When hexagonal MnFeGe (+1% uniaxial strain along [1-100]) is calculated with r2SCAN meta-GGA (remark: doubtful: the cells may differ in a second way, such as a distortion that only some of them made, so their differences needn't come from the stated change), the shortest Mn–neighbor distance in the first coordination shell is 2.598 angstrom.
When V₂MnSn₅Si (No. 5) is calculated with r2SCAN meta-GGA, the shortest Mn–neighbor distance in the first coordination shell is 2.555 angstrom and the longest Mn bond length in the first coordination shell is 3.333 angstrom.
We ran GGA-PBEsol on MnFe4Pt3 (Pm) and found that its shortest Mn–neighbor distance in the first coordination shell is 2.445 angstrom and its longest Mn bond length in the first coordination shell is 2.749 angstrom.
When Sc₂Mn₂Ga₂C (No. 12) is calculated with r2SCAN meta-GGA, the shortest Mn–neighbor distance in the first coordination shell is 1.831 angstrom and the longest Mn bond length in the first coordination shell is 1.831 angstrom.